DFT results

BaSeBr in Immm, -1.5% uniaxial strain along [010] by r2SCAN meta-GGA → longest Se bond length in the first coordination shell 2.404 Å, average strain perpendicular to the loading direction 0.448 %
monoclinic PdAuZn in Cm, #8, ε_biax = -1.5% in the (001) plane by DFT-LDA → V/N 14.3 A^3/atom
TiSSe in Pnma by DFT (PBEsol) → average DOS within approximately ±0.4 eV of the Fermi level 0.269 states/eV per atom, isotropic shear modulus μ (Hill approximation) 16.06 GPa, Young's modulus (Voigt–Reuss–Hill average) 41.31 GPa, isotropic Poisson ratio (VRH) 0.286, aggregate compressional wave velocity VP 3.488 km/s, polycrystalline shear wave velocity 1.909 km/s
orthorhombic Na₄InI₅ in Immm, #71, lattice fixed to that of Na₄AgI₅ by HSE06 hybrid DFT → computed min. direct gap 2.764 eV
monoclinic BeZnHg₄Se₄Te₂ in Cm, #8, at 4 GPa by HSE06 hybrid DFT → computed band gap Eg 0.66 eV
tetragonal Rh₃Al₂In in P4/mmm, #123 by r2SCAN meta-GGA → computed band gap Eg 0.00 eV
trigonal PdNiAgIn₂ in P3m1, #156 by DFT-LDA → computed band gap Eg 0.00 eV
rhombohedral Al₄PAs₂Sb in R3m, #160, at 1.5 GPa by r2SCAN meta-GGA → V/N 23.3 A^3/atom
tetragonal ordered In₀.₅Ga₀.₅N in P-4m2, #115 by r2SCAN meta-GGA (remark: doubtful: two programs disagree under PBEsol) → lattice thermal conductivity in the c direction at 300 K 75.43 W/(m·K)
monoclinic BiSbGeO₅ in Cm, #8, under uniaxial strain of +1.6% in the [001] direction by DFT (PBEsol) → lowest zone-centre optic mode frequency (negative when imaginary) 41.01 1/cm, direction-averaged optical dielectric constant 5.293, long-wavelength index of refraction (isotropic average) 2.301
monoclinic Nb₂Zr₄B₃C in C2, #5 by HSE06 hybrid DFT (remark: without LO-TO splitting) → ω_max(Γ) 642 1/cm
Sc3YAl2N6 in P-3m1 by DD-RSH-CAM → computed min. direct gap 2.347 eV